{"compound": "trigonal ordered Hg0.25Zn0.75Te", "space_group": "#156", "system": "+3% biaxial strain in (11-20), no Poisson relaxation", "method": "PET-MAD-S 1.6 (machine-learned potential)", "E_strained − E_unstrained [meV atom⁻¹]": 17.19, "average of the two in-plane principal stresses (tension taken as positive) [GPa]": 2.826}